Calculated properties

formula  case  functional  mean QTAIM charge q(O) of 2 atoms 3.3 Å from the centre of the defect [e]  Bader charge on a single O atom at 3.6 Å from the defect centre [e]  Bader charge on a single O atom at 3.7 Å from the defect centre [e]  Bader charge on a single Si atom at 3.7 Å from the defect centre [e]  Bader charge on a single O atom at 4.1 Å from the defect centre [e]  Bader charge on a single O atom at 4.2 Å from the defect centre [e]
α-quartz SiO2  S–S defect pair (S(O)–S(O)), q = 0  r2SCAN  -1.62  -1.61  -1.62  3.12  -1.61  -1.62